Simulation summary

Formula, System, Method, Remark, Result
the aqueous cleavage of the Ge-Ge bond of GeH2(GeH3)-GeH3 (a cluster model of germanium) by F⁻, "1 further explicit water, etchant at 1 mol/L, direct path with no adduct", ωB97M-V/SMD//B3LYP-D4, this method missed its lab check; the change with temperature is unreliable; with so few waters the barrier may be far off; ωB97M-V's barriers for Ge and SiGe are far above those from measured etch rates, "effective activation Gibbs energy at 80 °C (maximum rise above the lowest preceding minimum, reactants included) 130.1 kJ mol⁻¹; decadic logarithm of the Eyring–Polanyi rate per bond in s⁻¹ at 80 °C with etchant at 1 mol dm⁻³ -6.4"
the aqueous cleavage of the Hf-O bond of HfF3-OHf(OH)3 (a cluster model of HfO2) by HF with H3O⁺, "3 further explicit waters, etchant at 1 mol/L, its parts already together, a path on which the metal first binds the new group", ωB97M-V/SMD//B3LYP-D4, "this method missed its lab check; the change with temperature is unreliable; the metal has fewer neighbors than in many solids, so may react far more easily than its film; the metal may hold too few waters; ωB97M-V's barriers on metals are below measured ones; forms with a further bridge, which can be much lower, were left out", "effective activation Gibbs energy at 80 °C (maximum rise above the lowest preceding minimum, reactants included) 44.1 kJ mol⁻¹; log10 k (Eyring, per bond, k in s⁻¹, 80 °C, 1 M preassociated etchant) 6.3"
NH2O⁻-mediated Si–Ge bond scission in the SiGe model cluster Si(GeH3)3-GeH3 in water, "plus 3 explicit H2O, etchant conc. 1 M, proceeding associatively", ωB97M-V/SMD//B3LYP-D4, this method missed its lab check; the change with temperature is unreliable; ωB97M-V's barriers for Ge and SiGe are far above those from measured etch rates, "effective activation Gibbs energy at 80 °C (maximum rise above the lowest preceding minimum, reactants included) 80.2 kJ mol⁻¹; decadic logarithm of the Eyring–Polanyi rate per bond in s⁻¹ at 80 °C with etchant at 1 mol dm⁻³ 1.0"
hydrolytic Mo–N bond cleavage with H3O⁺ in acidic aqueous solution (oxidised molybdenum nitride surface modelled as a MoO2(OH)-NHMoO2OH cluster), hydrolysis in 1 M etchant with 3 extra explicit solvent waters, ωB97M-V/SMD//B3LYP-D4, "this method missed its lab check; the change with temperature is unreliable; the metal has fewer neighbors than in many solids, so may react far more easily than its film; the metal may hold too few waters; ωB97M-V's barriers on metals are below measured ones; forms with a further bridge, which can be much lower, were left out", "effective activation Gibbs energy at 80 °C (maximum rise above the lowest preceding minimum, reactants included) 36.0 kJ mol⁻¹; decadic logarithm of the Eyring–Polanyi rate per bond in s⁻¹ at 80 °C with etchant at 1 mol dm⁻³ 7.5; effective activation Gibbs energy at 160 °C (maximum rise above the lowest preceding minimum, reactants included) 46.6 kJ mol⁻¹; decadic logarithm of the Eyring–Polanyi rate per bond in s⁻¹ at 160 °C with etchant at 1 mol dm⁻³ 7.3"